lithium indium oxide [I41/amd, No. 141] was studied in DFT (r2SCAN), where its mean electron effective mass equals 0.31 m_e.

Ba2CaCl6 [P-62m, No. 189] was studied in DFT (PBEsol) (remark: without LO-TO splitting), where its highest zone-center phonon frequency equals 235 cm-1.

Within WC, CaAu2As2 [I4/mmm, No. 139] is found to have a density of states within about 0.2 eV of the Fermi level of 0.318 states/eV per atom.

Within vdW-DF2, Li4BaN2 [I41/amd] is found to have a volume of 15.5 Å³/atom.

Within DFT (r2SCAN), MgAuZn2 [I-4m2, No. 119] is found to have a density of states within about 0.2 eV of the Fermi level of 0.230 states/eV per atom, a mean Fermi velocity of 11.38 10⁵ m/s, a shear modulus (Hill average) of 26.45 GPa, a Young's modulus (Hill average) of 72.44 GPa, an elastic constant C11 of 119.8 GPa and an elastic constant C12 of 70.94 GPa.

Within PET-OMAD-S (machine-learned potential), ZrTa [P4/nmm, No. 129] is found to have a bulk modulus of 105 GPa.

LiAgS [F-43m, No. 216] was studied in DFT (r2SCAN), where its hole mass (harmonic mean over directions) equals 0.260 m_e.

Within DFT (r2SCAN), BaHgSe2 [Amm2, No. 38] (uniaxial strain ∥ [100]: +2%) is found to have a lattice constant a of 4.488 Å, a lattice constant b of 11.65 Å, a lattice constant c of 9.843 Å, a density of 6.399 g/cm³, a mean distance to the nearest neighbour of 2.746 Å and a shortest distance from Se to its first shell of neighbours of 2.482 Å.

Within DFT (r2SCAN), CaPdRhGe2 [I-4m2, No. 119] is found to have a resistivity times mean free path, ρλ (along c) of 15.72 10⁻¹⁶ Ω m².

Y2OH4 [R-3m, No. 166] was studied in r2SCAN+D3(BJ), where its hole mass (harmonic mean over directions) equals 0.132 m_e.

InGa2AlSb4 [P-42m, No. 111] (under biaxial strain of -1% in the (001) plane) was studied in optB88-vdW (remark: without LO-TO splitting), where its highest zone-center phonon frequency equals 293 cm-1.

AgAu3Br3I [Cm] was studied in r2SCAN+SOC, where its volume equals 33.2 Å³/atom.

CsLuO2 [P63/mmc, No. 194] was studied in B3LYP, where its calculated smallest direct gap equals 4.841 eV.

NbWVC3 [Cm, No. 8] was studied in DFT (PBEsol), where its bulk modulus equals 317 GPa.

InGaAlAs3 [Cc, No. 9] was studied in GFN1-xTB (tight binding), where its shear modulus (Hill average) equals 22.03 GPa, its Young's modulus (Hill average) equals 58.15 GPa, its Poisson's ratio (Hill average) equals 0.320, its Vickers hardness (empirical estimate) equals 3.326 GPa, its longitudinal speed of sound in a polycrystal equals 4.024 km/s and its transverse speed of sound in a polycrystal equals 2.071 km/s.

InAl3N3As [Pm, No. 6] (at a pressure of 16 GPa) was studied in hybrid DFT (HSE06), where its lowest optical phonon at the zone centre (negative if imaginary) equals 73.24 cm⁻¹.